Computed values

RPBE run on Ta interfacial diffusion along the coincidence boundary between Cu(111) and 3C-SiC(111) terminated by Si, 13:9 lattice match, 13.9° rotation, strains of -1.4% and -1.4% in SiC (remark: the same calculation in r2SCAN missed its lab check; an idealized interface) finished: energy of Ta in the substitutional position above its ground-state configuration there = 0.00 eV, E(Ta_Cu + V_Cu pair) − E(most stable Ta state there) = 0.82 eV